When N on C's site next to O on C's site in C (space group Fd-3m) (charge 0, spin 1/2, about Cs symmetry, nucleus: C with 4 C at 1.53 to 1.55 Å, 2.33 Å from the atom with the most spin, mean of 2 alike) is calculated with r2SCAN on HSE06 geometries, the spin density integrated over the atom's Voronoi cell is 0.040 electrons.
We ran PBEsol on HSE06 geometries on the Hf–H complex (Hf_Y–Hᵢ) in bixbyite Y₂O₃ (charge -1, spin 1/2, on the Y site with 6 O at a mean 2.28 Å, about C1 symmetry, nucleus: Y with 6 O at 2.23 to 2.45 Å, with the most spin) and found that its spin density integrated over the atom's Voronoi cell is 0.151 electrons.
When W on Hf's site in HfO2 (space group Pca21) (charge -2, spin 1, about C1 symmetry, nucleus: Hf with 7 O at 2.06 to 2.21 Å, 3.45 Å from the atom with the most spin) is calculated with HSE06 (remark: this charge is never the stable one; the electron may be partly the host's own), the spin density integrated over the atom's Voronoi cell is 0.003 electrons and the Nd↑ − Nd↓ in the atom's PAW sphere is 0.002 electrons.
We ran PBEsol on HSE06 geometries on W on Hf's site next to interstitial H in HfZrO4 (space group Pc) (polar orthorhombic phase, Hf and Zr in alternate (001) planes, charge -2, spin 1/2, about C1 symmetry, nucleus: W with 1 H at 1.71 Å, 6 O at 2.06 to 2.29 Å and 1 Zr at 2.91 Å, part of the defect and with the most spin) and found that its spin density integrated over the atom's Voronoi cell is 0.694 electrons.